Relaxed structures from a DFT study of the gas-phase protolysis VCl4 + (CH3)2NNH2 → V(CH3N(CH3)NH)Cl3 + HCl

They can include metastable forms and fragments. Learned potentials proposed many of the starting structures.

A free molecule (2 C, 3 Cl, 7 H, 2 N and 1 V atoms, doublet), relaxed in ωB97X-D3(BJ):
15
pbc="F F F"
V 1.461 -0.923 -0.282
C -1.187 -0.159 1.026
H -1.958 -0.777 0.548
H -0.702 -0.756 1.808
H -1.647 0.743 1.462
N -0.196 0.232 0.016
C -0.771 1.02 -1.084
H 0.035 1.324 -1.76
H -1.49 0.394 -1.631
H -1.276 1.911 -0.677
N 1.023 0.721 0.476
H 1.059 0.832 1.487
Cl 0.582 -2.807 0.374
Cl 1.637 -0.884 -2.44
Cl 3.43 -0.871 0.677

The reactants' complex (2 C, 4 Cl, 8 H, 2 N and 1 V atoms, doublet), relaxed in ωB97X-D3(BJ):
17
pbc="F F F"
V 0.095 -0.76 1.709
Cl 0.772 -2.573 0.725
Cl -1.984 -0.205 1.807
Cl 0.129 -1.626 3.709
Cl 1.694 0.653 2.108
C -0.29 1.588 -0.364
H 0.423 2.123 0.274
H -1.3 1.712 0.043
H -0.237 1.985 -1.389
N 0.051 0.149 -0.383
C -0.9 -0.545 -1.278
H -0.836 -0.103 -2.284
H -0.642 -1.609 -1.329
H -1.914 -0.439 -0.876
N 1.343 0.061 -1.039
H 1.593 -0.925 -1.022
H 2.002 0.514 -0.41
